{"formula": "isolated slab with 6 metal-atom layers built from bulk ferroelectric Pca21 ZrO2 in the (001) orientation", "case": "polar axis c, 1×2 cell, 2 OH⁻ on the positive face and 2 H⁺ on the negative face, doped with 1 La for Zr plus 1 interstitial H per 53 Å² cell, dopants in the outermost cation layer at the negative face", "xc": "one-shot HSE06 on r²SCAN+rVV10 orbitals and geometries", "remark": "the same calculation in r2SCAN+rVV10 missed its lab check; includes a rearrangement of a face with the dopants in the middle", "segregation energy from the film's middle (negative if favorable) [eV per La]": -1.939}
{"formula": "antipolar o-Hf0.5Zr0.5O2 (001) film (Pbca, freestanding, 6 cation layers thick)", "case": "(hkl) relative to a 10.0 Å × 5.2 Å × 5.1 Å cell, planes alternately Hf and Zr, adsorbate-free, 2 La on Hf sites with 1 V_O per 53 Å² cell, dopants in the first cation layer", "xc": "r²SCAN on r²SCAN+rVV10 geometries", "remark": "the same calculation in r2SCAN+rVV10 missed its lab check; the doped film is only metastable with the dopants in the middle", "segregation energy from the film's middle (negative if favorable) [eV per La]": -1.348}
{"formula": "substrate-free HfO2 film 6 cation layers thick, cut parallel to the (101) plane of the tetragonal P42/nmc crystal", "case": "indexed on a 3.6 × 3.6 × 5.2 Å cell, with 2 H2O taken up on each face, doped with 1 La for Hf and 1 interstitial H per 45 Å² cell, dopants in the outermost cation layer at the face with the lower vacuum level before doping", "xc": "LDA on r²SCAN+rVV10 geometries", "remark": "the same calculation in r2SCAN+rVV10 missed its lab check; includes the doped film's leaving its phase", "segregation energy from the film's middle (negative if favorable) [eV per La]": -1.809}